Computed values

surface reaction CH3CH2C_ads → CH3CHC_ads + H_ads on single-crystal Ir(100) by harmonic transition-state theory on rev-vdW-DF2 (remark: this method missed its lab check on barriers) => log10 of the rate constant of the forward reaction in s⁻¹ at 200 °C 6.8, log10 of the rate constant of the forward reaction in s⁻¹ at 300 °C 7.9, log10 of the rate constant of the forward reaction in s⁻¹ at 400 °C 8.6, log10 of the reverse rate coefficient in s⁻¹ per surface site at 300 °C, for unit coverages of the reacting species 6.6
Si2H6(ads) → SiH3SiH2(ads) + H(ads) on Mo(321) at an I precoverage of 6.3 nm⁻², slab cell with a surface area of 1.11 nm² by harmonic transition-state theory on rev-vdW-DF2 (remark: this method missed its lab check on clean surfaces' barriers; the layer rearranges into a higher form than its reference, and a lower one may exist; the saddle is mainly another motion than the bond's breaking) => log10 of the reactive sticking probability at 300 °C, assuming no blocking by the layer 0.0
reactant complex of the gas-phase protolysis MoH2(EtCp)2 + HI → MoH(EtCp)2I + H2, spin-zero state by ωB97X-D3(BJ) => Mo–H separation for the bond that undergoes scission in the reaction 1.68 Å, Mayer bond order (MBO) of the Mo–H bond cleaved during the reaction 0.79, H–I separation for the bond that undergoes scission in the reaction 1.67 Å, Mayer bond order (MBO) of the H–I bond cleaved during the reaction 0.83, separation of the molybdenum and iodine atoms between which the reaction forms a bond 4.21 Å, molybdenum-iodine bond order from Mayer analysis for the bond that the reaction forms 0.06
the reaction Rh(C2H4)2(Cp)* + H* → Rh(C2H4)2* + CpH* on Rh(111) precovered with 12.7 H per nm², 1.57 nm² cell by harmonic transition-state theory on optB88-vdW//rev-vdW-DF2 (remark: the same calculation in rev-vdW-DF2 missed its lab check on clean surfaces' barriers; the barrier may be too high, as the path starts above the reactants' lowest state; only an estimate, as no saddle converged; may be too fast, as any rise to the separated fragments isn't counted) => log10(kf/s⁻¹) at 200 °C, per site at unit coverages -8.5, log10(kf/s⁻¹) at 300 °C, per site at unit coverages -4.7, log10(kf/s⁻¹) at 400 °C, per site at unit coverages -2.0
single Zr-for-Si substitution in the surface plane of Ti5Si3(0001) with mixed Si/Ti termination by rev-vdW-DF2 (remark: this method missed its lab check on pure metals) => ΔE_sub (Zr from Zr(s), Si to Si(s)) 2.45 eV, E_seg (vs. equivalent site 5.1 Å deep, negative when this site is preferred) -1.37 eV
La at an Cu site in a-Cu50Ta50, averaged over sites by RPBE on r2SCAN geometries (remark: not checked against measurements; a learned potential made the glass; only 1 site gave a value; sites were chosen for an easy hop of the host's atom) => migration barrier into a neighboring Cu vacancy 0.10 eV
the reaction SiH3N(CH3)2* → SiH2N(CH3)2* + H* on Si-terminated PtSi(011) (axes b < a < c) precovered with 3.8 CH2CHCH2 per nm², 1.58 nm² cell by harmonic transition-state theory on RPBE//rev-vdW-DF2 (remark: any barrier to entering the layer is left out; may be too fast, as any rise to the separated fragments isn't counted) => log10 of the reactive sticking probability at 300 °C, assuming no blocking by the layer -21.0
pristine W(110), Cl atom (bonded to Si, and to W of the surface) of intact adsorbed SiH2Cl2, at a coverage of 0.88/nm² by r2SCAN ΔSCF on r2SCAN+rVV10 geometries (remark: its lab check passed, but had no case like this; at best metastable, as a reacted form is lower) => Cl 2p3/2 core-level binding energy (CLBE, Fermi-level reference, aligned to one measured peak) 198.89 eV
splitting of Si(OH)3-Si(GeH3)3 (a cluster standing in for SiGe) at its Si-Si bond by HF in water, associative pathway, 3 additional explicit waters, etchant concentration 1 mol/L by LC-ωPBE-D3(BJ)/SMD//B3LYP-D4 (remark: this method missed its lab check; the change with temperature is unreliable) => log10 of the reaction rate per bond in 1/s from the Eyring equation at 80 °C with 1 M etchant -0.6
amorphous Si3N4 with 4.3 NH2 and 4.3 NH per nm², band of the symmetric N-H stretch of weakly hydrogen-bonded NH2 bonded to Si (one mode per cell) at the reacting site after the step N-H* + SiMe3(NMe2) → N-SiMe3* + HNMe2, 1.2 nm² cell by PBEsol (remark: not checked against measurements; one small patch, and a learned potential made the glass; the product may have lower forms) => infrared intensity I⊥ (per cell, field perpendicular to the surface plane) 1.7 km/mol
monoclinic Ga2O3, Ge-Al pair (Ge_Ga–Al_Ga), charge +1, on the Ga site with 6 O at 1.94 to 2.07 Å and the Ga site with 4 O at 1.84 to 1.87 Å, atom: Al with 6 O at 1.87 to 1.98 Å, part of the defect by r2SCAN => ground-state q_Bader(Al) 2.53 e
RhAl/Ga0.67Sc0.33N/RhAl stack in short circuit ((0001)-oriented wurtzite film, Rh-terminated (001) electrodes), 8 cation layers, cation-ordered alloy with the minority species in zigzag chains, CsCl-structured RhAl strained into lattice match with the film, sharp-interface monodomain model by PBEsol with a finer k-mesh on r2SCAN+rVV10 geometries (remark: the same calculation in r2SCAN+rVV10 missed its lab check; includes any change in the interface's bonding) => change in electron barrier height on polarisation reversal (pointing away from the electrode minus towards it) 0.45 eV
Ni2Si (Pnma), Ti migration by the interstitial mechanism, axes b < a < c by r2SCAN => net atomic charge of Ti from Bader analysis, lowest-energy state 1.44 e, m_Ti, lowest-energy state 0 Bohr magnetons, defect relaxation volume in the ground state 24.8 Å³, minimum Ti-Si distance in the ground state 2.52 Å, minimum Ti-Ni distance in the ground state 2.59 Å
Hf(NH2)I(a) → Hf(NH2)(a) + I(a) on HfN(100)-Hf/N by r2SCAN+rVV10//rev-vdW-DF2 (remark: this method puts whole depositions too far uphill) => reaction energy for separately adsorbed reactants and products 0.79 eV
added carbon atom in amorphous Al60Ti40, zero-point energy omitted, average of the model structures by PBEsol on rescaled r2SCAN geometries (remark: not checked against measurements; for H in metallic glasses such barriers are mostly above the measured ones; a learned potential made the glass) => Ea,perm per atom (diamond reference) 0.92 eV, activation energy for diffusion Qd 2.04 eV
amorphous In-Ga-Zn-O (In:Ga:Zn = 4:2:3), Zn atom (with a share of the trapped electrons; neighbours O at 1.93, 2.00 and 2.08 Å; nearest metal In at 2.52 Å; 1.8 Å from the defect) at an O vacancy with one H 2.7 Å away (charge -1; as H on metal; the missing O was bonded to 1 In, 1 Ga and 1 Zn; the metals nearest to the vacant site are Zn at 1.8 Å, In at 1.8 Å, In at 2.8 Å, In at 2.9 Å and Ga at 3.1 Å) by r2SCAN ΔSCF (remark: not checked against measurements; a learned potential made the glass; metals trap two of the electrons, and in HSE06 such forms are almost never as stable as charge +1; without the cell's charged background, about 0.2 eV higher per unit of positive charge) => ΔBE(Zn 2p) relative to the Zn mean in the defect-free film -0.13 eV